{"compound": "orthorhombic Ba2SnN2", "space_group": "Cmce, No. 64", "method": "DFT (r2SCAN)", "plasma frequency [eV]": 0.82, "rms Fermi velocity [×10⁵ m/s]": 3.04, "resistivity times mean free path [×10⁻¹⁶ Ω m²]": 248, "lowest plasma frequency [eV]": 0.35, "highest plasma frequency [eV]": 1.29, "resistivity times mean free path along best axis [×10⁻¹⁶ Ω m²]": 109}
{"compound": "orthorhombic Sc2Co5P3", "space_group": "Cmc21, No. 36", "method": "DFT (r2SCAN)", "plasma frequency [eV]": 1.71, "rms Fermi velocity [×10⁵ m/s]": 1.78, "resistivity times mean free path [×10⁻¹⁶ Ω m²]": 32.0, "lowest plasma frequency [eV]": 0.77, "highest plasma frequency [eV]": 2.34, "resistivity times mean free path along best axis [×10⁻¹⁶ Ω m²]": 18.1}
{"compound": "tetragonal FeIr4CuGa2", "space_group": "P4/mmm, No. 123", "method": "DFT (r2SCAN)", "plasma frequency [eV]": 5.18, "rms Fermi velocity [×10⁵ m/s]": 6.08, "resistivity times mean free path [×10⁻¹⁶ Ω m²]": 12.6, "lowest plasma frequency [eV]": 4.95, "highest plasma frequency [eV]": 5.30, "resistivity times mean free path along best axis [×10⁻¹⁶ Ω m²]": 11.9}
{"compound": "cubic ScZrFeIr", "space_group": "F-43m, No. 216", "method": "DFT (r2SCAN)", "plasma frequency [eV]": 3.89, "rms Fermi velocity [×10⁵ m/s]": 5.26, "resistivity times mean free path [×10⁻¹⁶ Ω m²]": 17.8}
{"compound": "Cs3CeCu2Br9", "space_group": "P-3m1", "method": "r2SCAN+rVV10", "plasma frequency [eV]": 0.64, "rms Fermi velocity [×10⁵ m/s]": 0.74, "resistivity times mean free path [×10⁻¹⁶ Ω m²]": 146, "lowest plasma frequency [eV]": 0.48, "highest plasma frequency [eV]": 0.71, "resistivity times mean free path along best axis [×10⁻¹⁶ Ω m²]": 132}
{"compound": "orthorhombic Pd6PtZn5", "space_group": "Immm, No. 71", "method": "DFT (r2SCAN)", "plasma frequency [eV]": 5.19, "rms Fermi velocity [×10⁵ m/s]": 7.14, "resistivity times mean free path [×10⁻¹⁶ Ω m²]": 13.8, "lowest plasma frequency [eV]": 4.52, "highest plasma frequency [eV]": 5.85, "resistivity times mean free path along best axis [×10⁻¹⁶ Ω m²]": 10.5}
{"compound": "rhombohedral Ba3AgPdO6", "space_group": "R-3c, No. 167", "method": "DFT (r2SCAN)", "plasma frequency [eV]": 1.06, "rms Fermi velocity [×10⁵ m/s]": 1.37, "resistivity times mean free path [×10⁻¹⁶ Ω m²]": 68.7, "lowest plasma frequency [eV]": 0.45, "highest plasma frequency [eV]": 1.72, "resistivity times mean free path along best axis [×10⁻¹⁶ Ω m²]": 28.5}
{"compound": "La12ZnAl3", "space_group": "P4/mmm", "method": "DFT (r2SCAN)", "plasma frequency [eV]": 3.46, "rms Fermi velocity [×10⁵ m/s]": 3.33, "resistivity times mean free path [×10⁻¹⁶ Ω m²]": 15.3, "lowest plasma frequency [eV]": 3.30, "highest plasma frequency [eV]": 3.54, "resistivity times mean free path along best axis [×10⁻¹⁶ Ω m²]": 14.4}
{"compound": "monoclinic Sr2Pt2GaSn3", "space_group": "Cm, No. 8", "method": "DFT (r2SCAN)", "plasma frequency [eV]": 4.12, "rms Fermi velocity [×10⁵ m/s]": 6.72, "resistivity times mean free path [×10⁻¹⁶ Ω m²]": 20.4, "lowest plasma frequency [eV]": 3.74, "highest plasma frequency [eV]": 4.31, "resistivity times mean free path along best axis [×10⁻¹⁶ Ω m²]": 18.8}
{"compound": "SrMgAg", "space_group": "Pnma", "method": "DFT (r2SCAN)", "plasma frequency [eV]": 3.91, "rms Fermi velocity [×10⁵ m/s]": 5.28, "resistivity times mean free path [×10⁻¹⁶ Ω m²]": 18.8, "lowest plasma frequency [eV]": 3.33, "highest plasma frequency [eV]": 4.56, "resistivity times mean free path along best axis [×10⁻¹⁶ Ω m²]": 14.4}
{"compound": "Na2Ba3Pd", "space_group": "Cmmm", "method": "DFT (r2SCAN)", "plasma frequency [eV]": 2.74, "rms Fermi velocity [×10⁵ m/s]": 4.73, "resistivity times mean free path [×10⁻¹⁶ Ω m²]": 32.5, "lowest plasma frequency [eV]": 2.22, "highest plasma frequency [eV]": 3.01, "resistivity times mean free path along best axis [×10⁻¹⁶ Ω m²]": 28.1}
{"compound": "La3Au4Ga2", "space_group": "C2/m", "method": "DFT (r2SCAN)", "plasma frequency [eV]": 3.56, "rms Fermi velocity [×10⁵ m/s]": 3.98, "resistivity times mean free path [×10⁻¹⁶ Ω m²]": 17.0, "lowest plasma frequency [eV]": 3.25, "highest plasma frequency [eV]": 3.76, "resistivity times mean free path along best axis [×10⁻¹⁶ Ω m²]": 16.4}
{"compound": "Zr2AuZn", "space_group": "Amm2", "method": "DFT (r2SCAN)", "plasma frequency [eV]": 3.55, "rms Fermi velocity [×10⁵ m/s]": 3.20, "resistivity times mean free path [×10⁻¹⁶ Ω m²]": 13.3, "lowest plasma frequency [eV]": 2.37, "highest plasma frequency [eV]": 4.06, "resistivity times mean free path along best axis [×10⁻¹⁶ Ω m²]": 10.3}
{"compound": "orthorhombic strontium monofluoride", "space_group": "Fddd, No. 70", "method": "DFT (r2SCAN)", "plasma frequency [eV]": 1.62, "rms Fermi velocity [×10⁵ m/s]": 3.05, "resistivity times mean free path [×10⁻¹⁶ Ω m²]": 59.3, "lowest plasma frequency [eV]": 1.32, "highest plasma frequency [eV]": 1.86, "resistivity times mean free path along best axis [×10⁻¹⁶ Ω m²]": 47.7}
{"compound": "Ba2Ca2BiSbN", "space_group": "I4mm", "method": "r2SCAN+rVV10", "plasma frequency [eV]": 2.29, "rms Fermi velocity [×10⁵ m/s]": 3.63, "resistivity times mean free path [×10⁻¹⁶ Ω m²]": 35.7, "lowest plasma frequency [eV]": 1.98, "highest plasma frequency [eV]": 2.43, "resistivity times mean free path along best axis [×10⁻¹⁶ Ω m²]": 32.6}
{"compound": "Ba2Ag6AuZn", "space_group": "C2/m", "method": "DFT (r2SCAN)", "plasma frequency [eV]": 3.48, "rms Fermi velocity [×10⁵ m/s]": 5.04, "resistivity times mean free path [×10⁻¹⁶ Ω m²]": 22.2, "lowest plasma frequency [eV]": 2.31, "highest plasma frequency [eV]": 4.07, "resistivity times mean free path along best axis [×10⁻¹⁶ Ω m²]": 16.1}